{"formula": "intermetallic Ca2Ag", "sg": "Pnma, #62", "case": "(110) face, 7.1 Å film", "xc": "GGA-PBEsol", "work function [eV]": 3.03}